Calculated properties

DFT-PBE predicts that monoclinic Lu₄GaNbO₁₀ (Cc) has a m_e* of 0.55 m_e.
DFT-PBEsol gives BaSrHfTiO6 (Pmmm) (-1% biaxial strain in the (100) plane) a m_e* of 0.61 m_e.
DFT-PBEsol predicts that monoclinic LuGaO₃ (C2/m) has a m_e* of 0.34 m_e.
RPBE gives KCaZrNbO6 (F-43m) a m_e* of 0.49 m_e.